{"compound": "Cr2LiAsO6", "space_group": "R3, No. 146", "method": "r2SCAN+U", "3d orbital population per Cr atom (occupied states)": 4.1, "occupied Cr 3d band center relative to the valence band maximum [eV]": -2.22, "4s orbital population per As atom (occupied states)": 0.7, "occupied As 4s band center relative to the valence band maximum [eV]": -9.98, "4p orbital population per As atom (occupied states)": 1.1, "occupied As 4p band center relative to the valence band maximum [eV]": -6.31}
{"compound": "PtCo2", "space_group": "Immm, No. 71", "method": "r2SCAN", "imaginary dielectric function ε2 (interband only) at 0.5 eV": 79, "imaginary dielectric function ε2 (interband only) at 0.75 eV": 61, "imaginary dielectric function ε2 (interband only) at 1 eV": 50, "imaginary dielectric function ε2 (interband only) at 1.25 eV": 33, "imaginary dielectric function ε2 (interband only) at 1.5 eV": 29, "imaginary dielectric function ε2 (interband only) at 2 eV": 23}
{"compound": "RuNaKCl6", "space_group": "P-31c, No. 163", "method": "r2SCAN+rVV10", "in-plane (ab) hole effective mass [m_0]": 30, "hole eff. mass (c direction) [m_0]": 19}
{"compound": "TiMnGeO6", "space_group": "P42nm, No. 102", "method": "r2SCAN+U", "elastic constant C11 [GPa]": 312, "elastic constant C12 [GPa]": 207, "elastic constant C13 [GPa]": 162, "elastic constant C33 [GPa]": 513, "elastic constant C44 [GPa]": 145, "elastic constant C66 [GPa]": 241}